First-principles data

1. TiSiN (space group I4₁md): r2SCAN meta-GGA (remark: doubtful) mean atomic volume 11.4 Å3/atom
2. Cu3SbSe4 (space group I-42m): DFT (PBEsol) DOS near E_F (about ±0.2 eV) 0.302 states/eV per atom
3. Al4SnO8 (space group C2/m), +0.75% biaxial strain in the (001) plane: DFT (PBEsol) lattice parameter a 11.76 angstrom, b 3.031 angstrom, unit-cell parameter c 9.357 angstrom, volumetric mass density 4.220 g/cm3, average nearest-neighbor distance ⟨d_NN⟩ 1.831 angstrom, shortest bond length from Al to its first coordination sphere 1.770 angstrom
4. ReMoS₄ (space group P-6m2): rev-vdW-DF2 magnetic moment 0.07 μB/atom
5. SnZr₂Pb₃O₉ (space group Amm2): DFT (PBE) (remark: doubtful) hole conductivity effective mass (directional harmonic mean) 0.821 m_0
6. BaSrZr2O6 (space group P4/mmm), +3.6% biaxial strain in the (001) plane: DFT (PBEsol) lattice parameter a 6.099 angstrom, unit-cell parameter c 4.097 angstrom, volumetric mass density 5.485 g/cm3, average nearest-neighbor distance ⟨d_NN⟩ 2.277 angstrom, shortest bond length from Zr to its first coordination sphere 2.048 angstrom, longest Zr bond length in the first coordination shell 2.156 angstrom
7. Cu₂Au (space group P-3m1), -3% uniaxial deformation along [0001]: MS2 mean atomic volume 13.6 Å3/atom
8. AlIn₂AsSb₂ (space group P3m1), biaxial ε_∥ = +3%, (0001) plane: PET-OMat-S (machine-learned potential) wavenumber of the lowest-lying optical phonon at the Brillouin zone centre (negative if imaginary) 35.57 1/cm
9. ThTe2 (space group Pnma): DFT (PBEsol) mean atomic volume 30.3 Å3/atom
10. MoW₃S₁₂ (space group P4/mmm): PET-MAD-S 1.6 (machine-learned potential) wavenumber of the lowest-lying optical phonon at the Brillouin zone centre (negative if imaginary) -56.75 1/cm
11. NiMn2Zn (space group P4/mmm): DFT (PBEsol) C12 20.55 GPa, C13 132.9 GPa, C33 186.6 GPa, C44 117.5 GPa, maximum spin magnetic moment on a single atom 3.099 μB, Poisson's ratio ν_H in the Hill approximation 0.312
12. GeSc₂Se₂Te₂ (space group I-4m2), biaxial ε_∥ = -1.2%, (001) plane: r2SCAN meta-GGA CBM effective mass 0.47 m_0